Calculations on HfZr2Ni4Bi2Sb2 in I-42m, No. 121 with r2SCAN meta-GGA yield a hole mass (in the ab plane) of 0.42 m_e.
Calculations on CdInCrO4 in Imma, No. 74 with r2SCAN+U yield a hole mass (along a) of 1.4 m_e, a hole mass (along b) of 21 m_e and a hole mass (along c) of 36 m_e.
With r2SCAN+rVV10, we obtain for SnS2 (stannic sulfide) in I-42d, No. 122 a hole mass (in the ab plane) of 1.4 m_e and a hole mass (along c) of 1.1 m_e.
Calculations on La3TiO4Cl5 in Pnma, No. 62 with r2SCAN meta-GGA yield a hole mass (along b) of 1.0 m_e, a hole mass (along a) of 3.1 m_e and a hole mass (along c) of 3.4 m_e.
Calculations on Sr3WO6 in P21/c with r2SCAN meta-GGA yield a hole mass (at 15° from the normal to the ab plane) of 4.4 m_e, a hole mass (along b) of 4.5 m_e and a hole mass (at 15° from a) of 9.2 m_e.
With r2SCAN meta-GGA, we obtain for PrDyS3 in Pnma, No. 62 a hole mass (along a) of 0.81 m_e, a hole mass (along b) of 0.99 m_e and a hole mass (along c) of 1.2 m_e.
With r2SCAN+rVV10, we obtain for MgIn2Se4 (magnesium indium selenide) in R-3m, No. 166 a hole mass (in the ab plane) of 1.6 m_e.
With r2SCAN+rVV10, we obtain for InBrCl4 in C2/c, No. 15 a hole mass (at 2° from a) of 1.2 m_e, a hole mass (at 2° from the normal to the ab plane) of 27 m_e and a hole mass (along b) of 39 m_e.
With r2SCAN+rVV10, we obtain for C12H16N6O10 in P-1, No. 2 a hole mass (at 7° from [1−10]) of 3.2 m_e, a hole mass (at 15° from [10−1]) of 15 m_e and a hole mass (at 31° from [111]) of 43 m_e.
With r2SCAN+rVV10, we obtain for C3H5N5O6 in P-1, No. 2 a hole mass (at 3° from [10−1]) of 5.2 m_e, a hole mass (at 10° from b) of 7.5 m_e and a hole mass (at 14° from [1−11]) of 20 m_e.
With r2SCAN+rVV10, we obtain for C16H13Cl2FN2OS in P-1, No. 2 a hole mass (at 18° from [110]) of 4.7 m_e, a hole mass (at 30° from [1−10]) of 11 m_e and a hole mass (at 8° from [011]) of 30 m_e.
With r2SCAN+rVV10, we obtain for C19H18O in C2 a hole mass (at 8° from the normal to the ab plane) of 3.3 m_e, a hole mass (along b) of 7.1 m_e and a hole mass (at 8° from a) of 16 m_e.
With r2SCAN+rVV10, we obtain for KSrSb in P4/nmm, No. 129 a hole mass (in the ab plane) of 3.8 m_e and a hole mass (along c) of 10 m_e.
Calculations on EuY(BO3)2 in R-3, No. 148 with r2SCAN meta-GGA yield a hole mass (in the ab plane) of 2.0 m_e and a hole mass (along c) of 2.5 m_e.
Calculations on Ba2CaSnS4 in P2/m with r2SCAN+rVV10 yield a hole mass (at 6° from the normal to the ab plane) of 0.44 m_e, a hole mass (at 6° from a) of 0.84 m_e and a hole mass (along b) of 0.97 m_e.
With r2SCAN+rVV10, we obtain for TlICl2 in P63/mmc, No. 194 a hole mass (in the ab plane) of 4.2 m_e and a hole mass (along c) of 1.2 m_e.
Calculations on Hf2ON2 in P1, No. 1 with r2SCAN meta-GGA yield a hole mass (at 3° from [101]) of 1.4 m_e, a hole mass (at 6° from the normal to the ac plane) of 4.6 m_e and a hole mass (at 5° from [10−1]) of 8.0 m_e.
Calculations on BaCuScTeSe2 in Cmcm with r2SCAN+rVV10 yield a hole mass (along a) of 0.20 m_e, a hole mass (along c) of 0.63 m_e and a hole mass (along b) of 2.5 m_e.
With r2SCAN+rVV10, we obtain for SmSBr in Pmmn, No. 59 a hole mass (along b) of 0.21 m_e and a hole mass (along a) of 1.1 m_e.
Calculations on C14H10CdN2O5 in P2/c, No. 13 with r2SCAN+rVV10 yield a hole mass (along c) of 16 m_e.
With r2SCAN meta-GGA, we obtain for Bi2ScO4Cl in P4/mmm, No. 123 a hole mass (in the ab plane) of 0.94 m_e and a hole mass (along c) of 0.99 m_e.
Calculations on Zn2SiO4 in I-42d with r2SCAN meta-GGA yield a hole mass (in the ab plane) of 4.3 m_e and a hole mass (along c) of 8.9 m_e.
With r2SCAN meta-GGA, we obtain for La7Nb3W4O30 in P-1, No. 2 a hole mass (at 6° from a) of 2.1 m_e, a hole mass (at 7° from b) of 9.3 m_e and a hole mass (at 2° from the normal to the ab plane) of 31 m_e.
Calculations on C7H16N6O3 in P-1, No. 2 with r2SCAN+rVV10 yield a hole mass (at 3° from [110]) of 4.3 m_e and a hole mass (at 9° from [101]) of 18 m_e.
Calculations on CsInS2 in C2/c, No. 15 with r2SCAN+rVV10 yield a hole mass (along b) of 1.2 m_e and a hole mass (along a) of 1.2 m_e.
Calculations on La2InGaO6 in P21/c, No. 14 with r2SCAN meta-GGA yield a hole mass (along b) of 2.7 m_e, a hole mass (at 5° from [10−1]) of 3.5 m_e and a hole mass (at 25° from the normal to the bc plane) of 4.4 m_e.
With r2SCAN+rVV10, we obtain for Ga3AsTeSe2 in Cm, No. 8 a hole mass (along b) of 0.19 m_e, a hole mass (at 11° from the normal to the ab plane) of 0.85 m_e and a hole mass (at 11° from a) of 7.5 m_e.
With r2SCAN+rVV10, we obtain for PuSI in Pmmn, No. 59 a hole mass (along a) of 0.44 m_e, a hole mass (along b) of 0.57 m_e and a hole mass (along c) of 2.9 m_e.
Calculations on NaVN2 in I-42d, No. 122 with r2SCAN meta-GGA yield a hole mass (in the ab plane) of 1.7 m_e and a hole mass (along c) of 2.8 m_e.
Calculations on Rb2PbCl4F2 in C2/m, No. 12 with r2SCAN+rVV10 yield a hole mass (along b) of 0.64 m_e, a hole mass (at 3° from a) of 11 m_e and a hole mass (at 3° from the normal to the ab plane) of 21 m_e.
With r2SCAN meta-GGA, we obtain for LiTl(SeO4)2 in C2/m, No. 12 a hole mass (along b) of 1.4 m_e, a hole mass (at 16° from c) of 4.6 m_e and a hole mass (at 16° from the normal to the bc plane) of 6.2 m_e.
Calculations on Rb2TlScBr6 in R-3, No. 148 with r2SCAN+rVV10 yield a hole mass (in the ab plane) of 2.8 m_e and a hole mass (along c) of 2.3 m_e.